DFT results

K3TiF8 (Cmcm) was studied in DFT (r2SCAN), where its volume equals 17.0 Å³/atom.
DyCoIn₅ (#123) was studied in DFT (r2SCAN), where its volume equals 21.9 Å³/atom.